Simulation summary

Crystal  Space group  Case  Theory  Remark  Result
bixbyite In2O3  Ia-3  Mn on In's site, charge +1, spin 3/2, on the In site with 6 O at a mean 2.18 Å, about S6 symmetry, nucleus: Mn with 6 O at 1.96 Å, part of the defect and with the most spin  HSE  not checked against measurements  e²Qq/h (⁵⁵Mn) 10.8 MHz; nuclear quadrupole coupling asymmetry η 0.00
Si  -  Mn at an interstitial site (Mnᵢ), charge 0, spin 3/2, about C3v symmetry, nucleus: Mn with 10 Si at 2.42 to 2.79 Å, part of the defect and with the most spin  DD-PBE0 on HSE06 geometries  not checked against measurements  e²Qq/h (⁵⁵Mn) 24.8 MHz
baddeleyite-type HfO₂  -  Mn dopant on a Hf site (Mn_Hf), charge +1, spin 2, about C1 symmetry, nucleus: Mn with 6 O at 1.84 to 2.07 Å, part of the defect and with the most spin  DD-PBE0 on HSE06 geometries  not checked against measurements; the ground state is unsure  e²Qq/h (⁵⁵Mn) 11.0 MHz
β-N₄Si₃  P6₃/m  Mn dopant on a Si site (Mn_Si), charge -1, spin 2, about Cs symmetry, nucleus: Mn with 4 N at 1.85 to 1.93 Å, part of the defect and with the most spin  HSE  not checked against measurements; the sign means little, as η is near 1  e²Qq/h (⁵⁵Mn) 89.9 MHz; nuclear quadrupole coupling asymmetry η 0.97